Calculated properties

formula & symmetry & system & functional & remark & result \\
\hline
protonolysis channel of the gas-phase ReF6 + (CH3)2NNH2 reaction leading to Re(CH3N(CH3)NH)F5 + HF & - & - & PW6B95-D3(BJ)//ωB97X-D3(BJ) & the same calculation in ωB97M-V missed its lab check on transition metals' reaction enthalpies; strong spin-orbit coupling is left out & ΔH_rxn at 298 K -105.6 kJ/mol \\
gas-phase formation of NbBrF4 and BBr2F from NbF5 and BBr3 via ligand exchange & - & - & transition-state theory with Eckart tunneling on ωB97M-V//ωB97X-D3(BJ) & not checked against measurements; overstated, as the saddle lies below the reactants & log10(k∞/cm³ molecule⁻¹ s⁻¹) at 100 °C -14.4; log10(k∞/cm³ molecule⁻¹ s⁻¹) at 200 °C -14.5; log10(k∞/cm³ molecule⁻¹ s⁻¹) at 300 °C -14.5; log10(k∞/cm³ molecule⁻¹ s⁻¹) at 400 °C -14.5 \\
dissociation of adsorbed PF2 into adsorbed PF and F on Rh(100) & - & - & r2SCAN+rVV10//rev-vdW-DF2 & the same calculation in rev-vdW-DF2 missed its lab check & intrinsic activation energy of the surface step, from the adsorbed reactant 0.45 eV \\
hexagonal germanium nitride (Ge3N4) & #176 & β-Si3N4 type, [10-10] tension, other stress components relaxed & r²SCAN & past the peak, where the crystal may have given way & true tensile stress σ at ε = 23.1% 41.2 GPa \\
otherwise H-covered Si(111) & - & those unreacted Si-H bonds that were held in place (6 per cell) around the step SiH2Cl2(g) → SiH2Cl* + Cl* (at two neighbouring top atoms (bare Si and bare Si)), 1.2 nm² cell & finite-field PBEsol & not checked against measurements; each bond is taken as a local mode & total IR intensity of their stretching modes before the reaction step (electric field normal to the surface) 63 km/mol \\
O vacancy near the interface of SiO2 on both polar faces of 4H-SiC & - & 2.6 Å inside the amorphous SiO2 layer from interface 1, which it forms with the Si face ((0001)) of 4H-SiC & r²SCAN & one site in one model; the same calculation in HSE06 missed its lab check & thermodynamic charge-state transition energy (+2/0) measured from the valence band top of 4H-SiC 0.24 eV \\
polar Pca2₁ ZrO2 with cation-site fractions of 6.25% Mg and 12.5% Nb & - & unstressed, disorder represented by a single Zr26Nb4Mg2O64 quasirandom cell & PBEsol & not checked against measurements & a-axis lattice parameter 5.242 Å; unit-cell dimension along the b axis 5.020 Å; c-axis lattice parameter 5.051 Å \\
loss of H⁺ from [Fe(CH2N5)(H2O)5]⁺ to give [Fe(CH2N5)(OH)(H2O)4] in water & - & ligand, in any protonation state: 5-aminotetrazolate & r2SCAN-D4/SMD//B3LYP-D4 with no outer waters and a literature proton hydration energy & the same calculation in ωB97M-V/SMD missed its lab check; the method's mean absolute error on like measurements is 4.0 log units & pKa (25 °C) 9.6 \\
the gas-phase reaction Al(SiH3)Cl2 → AlCl2 + SiH3 & - & - & a collision-limit estimate on CCSD(T)//PBE0-D3(BJ) & not checked against measurements & upper bound on log10(k∞/s⁻¹) at 200 °C -14.7; upper bound on log10(k∞/s⁻¹) at 300 °C -9.0; upper bound on log10(k∞/s⁻¹) at 400 °C -5.1 \\
amorphous In-Ga-Zn oxide (In:Ga:Zn = 3:1:2) & - & O atom (neighbours Ga at 1.89 Å (which has 4 O), Zn at 1.95 Å (4 O), Ga at 1.95 Å (5 O); 2.87 Å from the defect) at an O vacancy (charge +2; the missing O was bonded to 1 In, 1 Ga and 2 Zn; nearest metals Zn at 2.6 Å, Zn at 2.9 Å, Ga at 3.1 Å, In at 3.1 Å and In at 3.4 Å) & r2SCAN with half a core hole & such values missed their lab check; a learned potential made the glass; includes a lasting rearrangement of the glass & O K-edge NEXAFS onset shift referenced to the same atom without the defect -0.36 eV; O K-edge XAS centroid shift vs. the same atom in the defect-free structure 0.20 eV \\
β-Si3N4(10-10) with 4.5 NH2 and 4.5 NH per nm² & - & etch step (*N)Si(OH)3 + H2O(g) → *NH + Si(OH)4(g) (H2O breaking the last Si-N back bond; once the site has reacted with 2 H2O; the site also has a dative bond to *NH2), 1.32 nm² cell & r2SCAN+rVV10 & not checked against measurements & adsorption energy of the pre-reaction complex (negative if exothermic) -0.75 eV; reaction energy ΔEr (free reactants → free products) -0.21 eV; adsorbed product complex energy with respect to the isolated reactants -1.64 eV; desorption energy of the gas-phase product 1.43 eV \\
tetragonal hafnium silicate (HfSiO4) & #141 & Fe at the Hf position, charge 0, spin 3, about C1 symmetry, nucleus: O with 1 Si at 1.63 Å, 1 Fe at 1.99 Å and 1 Hf at 2.23 Å, 1.99 Å from the atom with the most spin, mean of 2 alike & HSE06 & the ground state is unsure & smallest-magnitude principal value of the ¹⁷O hyperfine tensor -9.91 MHz; intermediate-magnitude principal value of the ¹⁷O hyperfine tensor -11.2 MHz; ¹⁷O A-tensor eigenvalue of largest magnitude -16.1 MHz; A_iso^core(¹⁷O) 1.81 MHz \\
loss of CH3CH(CH2)CH3 from adsorbed Al(CH3CH(CH2)CH3)Br2, giving AlBr2* + CH3CH(CH2)CH3* on Al-terminated D023-ZrAl3(110) & - & - & harmonic transition-state theory on optB88-vdW//rev-vdW-DF2 & the same calculation in rev-vdW-DF2 missed its lab check on barriers & lg(k_fwd/s⁻¹) at 200 °C 7.7; lg(k_fwd/s⁻¹) at 300 °C 8.5; lg(k_fwd/s⁻¹) at 400 °C 9.0; log10 kb (s⁻¹ per site, unit coverages) at 300 °C 10.2; log10 of the reactive sticking probability at 300 °C 0.0 \\
H-terminated Ge(110) except at the reaction site & - & reaction GeH3SiH3(g) → GeH2SiH3* + H* (dissociative adsorption) at two bonded surface atoms (bare Ge and bare Ge), 1.36 nm² slab cell & HSE06-D3(BJ)//r2SCAN+rVV10 & not checked against measurements & precursor-state adsorption energy before reaction (negative = bound) -0.62 eV; energy change on going from the separated reactants to the product -2.02 eV \\
low-density a-InGaZnO4 (ρ = 5.24 g/cm³) & - & O atom (of a hydroxyl; neighbours Ga at 1.86 Å (which has 4 O), Ga at 1.93 Å (4 O); H at 0.997 Å; 1.0 Å from the defect) at interstitial H (charge +1; as a hydroxyl; nearest metals Ga at 2.4 Å, Ga at 2.5 Å, Zn at 2.9 Å, Zn at 3.1 Å and Ga at 3.2 Å), 1 eV broadening, energies calibrated against the measured ZnO peak & LAK with a full core hole on r2SCAN geometries & such values missed their lab check; a learned potential made the glass & O K-edge XANES onset energy at σ = 0.25 Mb 534.21 eV; intensity-weighted mean energy of the O K-edge absorption (528–548 eV) 539.74 eV; O K-edge XANES peak energy (peak 1 of 2) 539.5 eV; position of the 2nd of 2 oxygen K-edge absorption peaks 544.6 eV \\
gallium nitride (GaN) & - & Ca at the Ga position next to S at the N position, charge state 0 & r²SCAN & such values missed their lab check, which had only other elements & Ga 2p ΔBE (initial state, defective minus perfect crystal, 3-atom average at 2.9 Å from the defect center) 0.48 eV; Ga 2p ΔBE (initial state, defective minus perfect crystal, 3-atom average at 3.9 Å from the defect center) -0.06 eV; initial-state Ga 2p BE shift vs. pristine bulk (one atom, 4.5 Å from defect center) 0.21 eV \\